At the optB88-vdW//rev-vdW-DF2 level, the reaction NiCp(NO)(g) + 5 HCOOH(g) → Ni(s) + 10 CO(g) + 15/2 H2(g) + NO(g) (remark: this method missed its lab check, putting depositions too far uphill) shows a ZPE-uncorrected reaction energy (electronic energies only) of 11.76 eV, a reaction free energy at 200 °C with each gas at 1 bar of 1.39 eV, a reaction free energy at 300 °C with each gas at 1 bar of -0.35 eV and a reaction free energy at 400 °C with each gas at 1 bar of -2.11 eV.
At the rev-vdW-DF2 level, the reaction 1/2 [Cu(Me-amd)]2(g) → Cu(s) + 1/2 HMe-amd(g) + 1/2 CH3NC(CH3)NCH2(g) (HMe-amd: N,N'-dimethylacetamidine, Me-amd: N,N'-dimethylacetamidinate) (remark: this method missed its lab check, putting depositions too far uphill) shows a ZPE-uncorrected reaction energy (electronic energies only) of 0.10 eV, a reaction free energy at 200 °C with each gas at 1 bar of -0.41 eV, a reaction free energy at 300 °C with each gas at 1 bar of -0.51 eV and a reaction free energy at 400 °C with each gas at 1 bar of -0.61 eV.